Calculated properties

| Formula | Space group | Case | Functional | Remark | Result |
|---|---|---|---|---|---|
| rutile-phase TiO<sub>2</sub> containing 2 Y in place of Ti and 1 vacant O site per 8 formula units | - | (110) film with in-plane lattice fixed to RuO<sub>2</sub>, most favorable arrangement found, space group Cm, No. 8 | HSE06 on r2SCAN+rVV10 geometries | not checked against measurements; the rutile cell is partly reconstructed; for one orientation of the dopants | theoretical E<sub>g</sub> 4.42 eV |
| wurtzite-phase Al<sub>0.75</sub>Sc<sub>0.25</sub>N in which 4.17% of the anions are replaced by carbon and 4.17% by oxygen | - | unstressed, disorder represented by a single Al<sub>36</sub>Sc<sub>12</sub>C<sub>2</sub>N<sub>44</sub>O<sub>2</sub> quasirandom cell | DFT-PBEsol | the same calculation in HSE06 missed its lab check | theoretical E<sub>g</sub> (counting any defect levels) 2.54 eV |
| Ba2TiO4 | Cmcm | - | HSE06 on r2SCAN+rVV10 geometries | functionals give different space groups | theoretical E<sub>g</sub> 3.53 eV |
| polar orthorhombic (Pca21) HfO2 with Si on 6.25% of the cation sites | - | clamped to the polar phase's (001) plane at -3% biaxial strain, in its own lowest orientation, one quasi-random Hf30Si2O64 cell | DFT (LDA) | not checked against measurements | theoretical E<sub>g</sub> (counting any defect levels) 4.24 eV |